First-principles data

Formula; Space group; Case; Theory; Remark; Result
gas-phase abstraction Mo((CH3)3CN)2(N(CH3)2)2 + H → Mo((CH3)3CN)2(CH3NCH2)(N(CH3)2) + H2; -; -; ωB97X-D3(BJ); -; "reaction entropy at 298 K and 1 bar 25.5 J/(mol K); zero-point contribution to the reaction enthalpy -10.7 kJ/mol"
LiTaO3; R3c; LiNbO3-type structure, in biaxial tension in (11-20), equal strains in the plane, free along its normal; RPBE; "the structure may change to another form before the highest stress; past the first instability in r2SCAN"; "mean in-plane true stress (at 8.2% biaxial strain) 9.58 GPa; mean in-plane true stress (at 8.5% biaxial strain) 9.56 GPa; mean in-plane true stress (at 9% biaxial strain) 9.71 GPa; mean in-plane true stress (at 10% biaxial strain) 10.1 GPa; mean in-plane true stress (at 12% biaxial strain) 11.0 GPa; mean in-plane true stress (at 12.9% biaxial strain) 11.3 GPa"
low-density amorphous InGaZnO₄ (5.53 g/cm³); -; "Ga atom (neighbours O at 1.81, 1.84, 1.87 and 1.90 Å; nearest metal Zn at 3.18 Å; 4.14 Å from the defect) at an O vacancy holding one H (charge 0; as H on metal; the missing O was bonded to 4 In; nearest metals In at 2.2 Å, In at 2.3 Å, In at 2.6 Å, In at 2.7 Å and Ga at 3.6 Å)"; r2SCAN; "a learned potential made the glass; this form is never the stable one in HSE06"; "net s spin on the atom (in its PAW sphere) 0.004 electrons; net p spin on the atom (in its PAW sphere) 0.004 electrons; net d spin on the atom (in its PAW sphere) 0.001 electrons"
OH-terminated amorphous SiO₂ (4.1 OH nm⁻²); -; "reaction (O)2Si(OEt)2* + H2O → (O)2Si(OH)(OEt)* + EtOH (co-reactant's ligand exchange; following O-H* + Si(OEt)4 → O-Si(OEt)3* + EtOH and then O-H* + O-Si(OEt)3* → (O)2Si(OEt)2* + EtOH; the grafted Si is bonded to two O of the surface), 1.45 nm² surface cell"; transition-state theory on HSE06-D3(BJ)//r2SCAN+rVV10; "r2SCAN+rVV10 missed its lab check on barriers; one patch of a glass that a learned potential made"; "log10 of the rate constant of crossing the barrier in s⁻¹ (from the adsorbed state, 300 °C) 0.1; log10 of the rate constant of crossing the barrier in s⁻¹ (from the adsorbed state, 400 °C) 1.5"
C in a subsurface interstitial site below the mixed Si–Ti terminated (131) face of C54-phase TiSi₂; -; axes chosen so that a < b < c, 1.4 carbon atoms per square nanometre, most stable site 2.15 to 4.3 Å down; rev-vdW-DF2; -; "height of C above the clean surface's top atoms -3.20 Å; distance from C to the nearest Si 1.92 Å; Bader charge of C -2.44 e"
GaN capped with Si₃N₄ on its polar surfaces; -; "N dangling bond (backed by two Si and one Ga) (charge 0; spin moment 1 μB; 1.1 Å into the amorphous Si3N4 from the interface at the Ga face (0001) of GaN; nearest its centre are N at 0.0 Å, Si at 1.8 Å and Si at 1.8 Å) in a stack"; PBEsol on HSE06 geometries; "atoms' shifts narrowly missed their lab check; one small model of the interface"; "initial-state N 1s binding-energy shift caused by the defect (one atom 2.8 Å from the defect's centre) -0.04 eV; initial-state N 1s binding-energy shift caused by the defect (mean over 2 atoms 2.9 Å from the defect's centre, the lower in value of 2 sorts there) -0.07 eV; initial-state N 1s binding-energy shift caused by the defect (one atom 2.9 Å from the defect's centre, the higher in value of 2 sorts there) 0.00 eV; initial-state N 1s binding-energy shift caused by the defect (one atom 3.0 Å from the defect's centre) -0.03 eV; initial-state Si 2p binding-energy shift caused by the defect (one atom 3.1 Å from the defect's centre) 0.01 eV; initial-state N 1s binding-energy shift caused by the defect (one atom 3.1 Å from the defect's centre) -0.04 eV"
pristine Mo(110); -; "band of the skeletal bend at CH bonded to two C and two Mo (mixed with the bend of CH bonded to two C and two Mo; the higher in wavenumber of 2 such; one mode per cell) at the reacting site before the step C5H5* → C5H4* + H* (earlier: Cp is adsorbed alone), 1.1 nm² supercell"; PBEsol; not checked against measurements; infrared intensity (per cell, field normal to the surface) 0.0 km/mol
reaction Al(N(CH3)2)(Me-amd)* → Al(N(CH3)2)* + Me-amd* on Al-terminated Ni2Al3(10-11); -; Me-amd: N,N'-dimethylacetamidinate; r2SCAN+rVV10//rev-vdW-DF2; the same calculation in rev-vdW-DF2 missed its lab check; activation barrier from the adsorbed reactant 0.83 eV
a-In–Ga–Zn–O with cation ratio In:Ga:Zn = 1:4:1; -; "O atom (bonded to 2 Ga; 2.99 Å from the defect) at an O vacancy (charge +2; the missing O was bonded to 2 Ga and 1 Zn; nearest metals Ga at 2.1 Å, Ga at 2.4 Å, Ga at 2.8 Å, Ga at 3.0 Å and Zn at 3.2 Å)"; r2SCAN; "not checked against measurements; a learned potential made the glass; without the cell's charged background, about 0.2 eV higher per unit of positive charge; with the core hole its sign may differ"; "initial-state O 1s binding-energy shift (relative to its element's mean in the defect-free film) -0.40 eV; initial-state O 1s binding-energy shift (relative to the same atom without the defect) 0.26 eV"
free-standing (011) slab of polar orthorhombic (Pca21) HfO₂ with 8 cation layers; -; polar c axis, F⁻ adsorption on the positive face and H⁺ adsorption on the negative face, 1 of each per 37 Å² surface cell; PBEsol on r2SCAN+rVV10 geometries; "not checked against measurements; the bare film is only metastable"; energy change from the bare film (per pair of charges put on the faces, taking up HF, negative if favorable) -3.368 eV
shorted FeCAP made of (111)-oriented Pca21 HfO₂ and Ru(0001) electrodes; -; 6 cation planes thick, hcp Ru strained to fit the film, abrupt single-domain model, polarization counted from cubic fluorite, with 1/2 O removed and 1/2 N added for each outermost cation at its top interface, polarized away from the top interface, planes counted from the interface that the polarization points away from; r2SCAN+rVV10; not checked against measurements; "out-of-plane polar cation-anion offset in cation plane 2 0.18 Å; out-of-plane polar cation-anion offset in cation plane 3 0.18 Å; out-of-plane polar cation-anion offset in cation plane 4 0.18 Å; out-of-plane polar cation-anion offset in cation plane 5 0.18 Å; out-of-plane polar cation-anion offset in cation plane 6 0.23 Å"
a-C:H with 36 at.% H (modeled as C₉₆H₅₄); -; reaction C=C + HCl → C(Cl)-CH of one molecule with one C=C bond, at one 1.37 Å bond picked for a low product, with the attacked C bonded to 1 H and 2 C, and the double bond's other C to 3 C at angles of 108° and 127° to the bond, in the product; r2SCAN+rVV10; the glass is a bond-switching model; "Bader charge of the attacked C 0.09 e; Bader charge of the double bond's other C 0.00 e; Bader charge of the molecule's Cl -0.33 e; Bader charge of the transferred H 0.05 e"
tetragonal P42/nmc Hf₀.₅Zr₀.₅O₂ with Ge and Ce substituting 6.25% and 6.25% of the cations, respectively; -; 0 GPa, Hf₁₄Zr₁₄Ge₂Ce₂O₆₄ quasirandom supercell, single configuration; LDA; not checked against measurements; mean optical permittivity 5.52
extra O atom at an interstitial site near the amorphous HfO₂/amorphous InGaZnO₄ interface; -; 5.9 Å into the amorphous InGaZnO4 from interface 2, bonded to 1 In + 1 O + 1 Zn at charge 0, bonded to 1 Ga + 1 In + 1 Zn at charge -2, Fermi level at the VBM of amorphous InGaZnO4, against O2 molecules; r2SCAN; "one site in one model; not checked against measurements"; formation energy (charge 0) 0.81 eV
corundum (aluminum(III) oxide); -; nitrogen-nitrogen pair (N(O)–N(O)), charge +1, C1 symmetry, local vibrational mode: the only one, mainly a stretch of N-N; r2SCAN; -; "share of the mode's kinetic energy (on the other of the defect's two N) 0.49; share of the mode's kinetic energy (on one of the defect's two N) 0.44; share of the mode's kinetic energy (on an Al 1.84 Å from the defect's N) 0.02; angle of the motion from the c axis (for the other of the defect's two N) 32 degrees"
intermediate of the gas-phase reaction Hf(CH3O)3Cp + SiH(OSiH3)3 → HfH(CH3O)2Cp + Si(OCH3)(OSiH3)3; -; "singlet, with both the old and the new bonds; second reactant: a molecular model of a hydride; surface modeled: silica"; ωB97X-D3(BJ); -; "Si-O distance (bond that the reaction forms) 1.83 Å; Si-O Mayer bond order (bond that the reaction forms) 0.67"